DFT results

beta-SiC, Be substituting for Si, charge state -1, 1 unpaired electron, free-carrier scattering neglected, defect concentration 1 × 10²⁰ cm⁻³
functional: PBEsol (partly with r2SCAN force constants) + T-matrix and Boltzmann transport
remark: the same calculation in r2SCAN missed its lab check on dopants that give free carriers; leaves out scattering by the defect's spin or reorientation; may not be converged in the phonon mesh; from a small supercell, whose images affect the defect strongly; sensitive to a small gap between the defect's levels
lattice thermal conductivity at 300 K with defect scattering from the mass difference only: 396 W/mK

sapphire (Al2O3), Ni substituting for Al, +1 charge state, excluding phonon scattering by free carriers, isotropic average
functional: PBEsol (partly with r2SCAN force constants) + T-matrix and Boltzmann transport
remark: the same calculation in r2SCAN missed its lab check on dopants that give free carriers; the defect's scattering is probably a little low
lattice contribution to the thermal conductivity at 300 K with 1 × 10¹⁷ defects per cm³: 36.5 W/mK
κL at 300 K with 1 × 10¹⁸ defects/cm³: 36.4 W/mK
phononic thermal conductivity at 300 K with 1 × 10¹⁹ defects per cubic centimetre: 36.1 W/mK
lattice thermal conductivity at 300 K for a defect concentration of 1 × 10²⁰ cm⁻³: 33.2 W/mK
lattice thermal conductivity at 300 K for a defect concentration of 1 × 10²¹ cm⁻³: 22.3 W/mK

diamond (C), Al at an interstitial site, 1E20 defects/cc, defect charge -1, free-carrier scattering off
functional: r2SCAN + T-matrix and Boltzmann transport
remark: this method missed its lab check on dopants that give free carriers
lattice thermal conductivity κL at 300 K with the defect modeled as a massless force-constant perturbation: 587 W/mK

GaInZnO4 (#160), P substituting for Zn, modeled as ordered, net charge +3 per defect, ignoring phonon scattering by free carriers, mean over all directions
functional: PBEsol (partly with r2SCAN force constants) + T-matrix and Boltzmann transport
remark: the same calculation in r2SCAN missed its lab check on dopants that give free carriers; the defect's scattering is probably a little low; the real, disordered material conducts heat much less well
lattice contribution to the thermal conductivity at 300 K with 1 × 10¹⁷ defects per cm³: 23.2 W/mK
κL at 300 K with 1 × 10¹⁸ defects/cm³: 23.1 W/mK
phononic thermal conductivity at 300 K with 1 × 10¹⁹ defects per cubic centimetre: 21.8 W/mK
lattice thermal conductivity at 300 K for a defect concentration of 1 × 10²⁰ cm⁻³: 16.2 W/mK
lattice thermal conductivity at 300 K for a defect concentration of 1 × 10²¹ cm⁻³: 8.31 W/mK

beta-Ga2O3, Cu substituting for Ga, octahedral Ga site, neutral, 2 unpaired electrons, 1e20 defects/cm³, axes b < c < a
functional: PBEsol (partly with r2SCAN force constants) + T-matrix and Boltzmann transport
remark: the same calculation in r2SCAN missed its lab check; leaves out scattering by the defect's spin or reorientation
κL along a at 300 K: 12.4 W/mK
κL along b at 300 K: 20.8 W/mK
κph (⊥ ab, T = 300 K): 16.3 W/mK

zincblende BAs, Ta at an interstitial site, q = +1, without phonon-carrier scattering
functional: HSE06 (partly with r2SCAN force constants) + T-matrix and Boltzmann transport
remark: the same calculation in r2SCAN missed its lab check on dopants that give free carriers; from a small supercell, whose images affect the defect strongly
lattice contribution to the thermal conductivity at 300 K with 1 × 10¹⁷ defects per cm³: 1530 W/mK
κL at 300 K with 1 × 10¹⁸ defects/cm³: 1020 W/mK
phononic thermal conductivity at 300 K with 1 × 10¹⁹ defects per cubic centimetre: 290 W/mK
lattice thermal conductivity at 300 K for a defect concentration of 1 × 10²⁰ cm⁻³: 66.1 W/mK

wurtzite AlN (#186), Fe at an interstitial site, 1E20 defects/cc, defect charge +2, free-carrier scattering off
functional: HSE06 (partly with r2SCAN force constants) + T-matrix and Boltzmann transport
remark: the same calculation in r2SCAN missed its lab check on dopants that give free carriers; the defect's scattering is probably a little low
300 K lattice thermal conductivity k⊥c: 174 W/mK
phonon thermal conductivity parallel to the c-axis at T = 300 K: 161 W/mK

zincblende GeSi (#216), Ni substituting for Si, ordered model, charge q = 0
functional: PBEsol (partly with r2SCAN force constants) + T-matrix and Boltzmann transport
remark: the same calculation in r2SCAN missed its lab check; rough, as its electronic state depends on the k-points; the real, disordered material conducts heat much less well; the force constants are rough; sensitive to a small gap between the defect's levels
lattice contribution to the thermal conductivity at 300 K with 1 × 10¹⁷ defects per cm³: 106 W/mK
κL at 300 K with 1 × 10¹⁸ defects/cm³: 92.8 W/mK
phononic thermal conductivity at 300 K with 1 × 10¹⁹ defects per cubic centimetre: 59.4 W/mK
lattice thermal conductivity at 300 K for a defect concentration of 1 × 10²⁰ cm⁻³: 22.7 W/mK